Calculated properties

Task: estimate the r2SCAN+rVV10 result for 2H-WS2 in P63/mmc (+1.5% uniaxial strain along [11-20]).
Answer: E_strain 2.909 meV atom⁻¹ and uniaxial tensile stress (negative in compression) 3.430 GPa

Q: What does vdW-DF give for ordered Hf0.75Ti0.25O2 in C2/m, no. 12 (-2.4% biaxial strain parallel to (001))?
A: The E_strain is 13.08 meV atom⁻¹ and the direction-averaged in-plane stress σ_ip (positive for tension) is -7.046 GPa.

Q: What does MS0 give for Al3AsSb2 in P3m1, no. 156 (-1.6% biaxial strain parallel to (0001))?
A: The E_strain is 6.155 meV atom⁻¹ and the direction-averaged in-plane stress σ_ip (positive for tension) is -2.284 GPa.

Task: estimate the EAM (force field) result for B20 PtAl (+1.6% (111) biaxial strain, out-of-plane dimension fixed).
Answer: E_strain 6.978 meV atom⁻¹ and direction-averaged in-plane stress σ_ip (positive for tension) 4.362 GPa

Task: estimate the r²SCAN result for scheelite-type HfSiO4 in I41/a (+2.4% biaxial strain in the (110) plane, other dimensions held).
Answer: E_strain 19.04 meV atom⁻¹ and direction-averaged in-plane stress σ_ip (positive for tension) 12.29 GPa

Q: What does r²SCAN give for Zr2SiGeO8 in I-4m2, no. 119 (-1% biaxial strain parallel to (110))?
A: The E_strain is 2.280 meV atom⁻¹ and the direction-averaged in-plane stress σ_ip (positive for tension) is -3.231 GPa.

Task: estimate the GFN1-xTB (tight binding) result for zinc-blende indium phosphide (-0.75% biaxial strain parallel to (110)).
Answer: E_strain 1.032 meV atom⁻¹ and direction-averaged in-plane stress σ_ip (positive for tension) -0.841 GPa

Task: estimate the GGA-PBEsol result for B3As2Sb in I-4m2, no. 119 (sheared by +6.75% between the [001] and [110] axes).
Answer: E_strain 27.16 meV atom⁻¹ and shear stress τ 8.597 GPa

Q: What does PET-OMat-S (machine-learned potential) give for TiCoGe in P-62m, no. 189 (-3.6% axial strain in the [11-20] direction)?
A: The E_strain is 10.63 meV atom⁻¹ and the uniaxial tensile stress (negative in compression) is -6.899 GPa.

Q: What does r²SCAN give for Ge5SSeTe3 in Cm (+2% biaxial strain in the (001) plane)?
A: The E_strain is 3.238 meV atom⁻¹ and the direction-averaged in-plane stress σ_ip (positive for tension) is 0.965 GPa.

Q: What does PET-OMat-S (machine-learned potential) give for MnCoTe in F-43m, no. 216 (+3% axial strain in the [111] direction)?
A: The E_strain is 5.580 meV atom⁻¹ and the uniaxial tensile stress (negative in compression) is 3.620 GPa.

Q: What does r2SCAN+D3(BJ) give for Ca4H6BrCl in C2/m (-0.75% biaxial strain in the (010) plane)?
A: The E_strain is 0.506 meV atom⁻¹ and the direction-averaged in-plane stress σ_ip (positive for tension) is -0.769 GPa.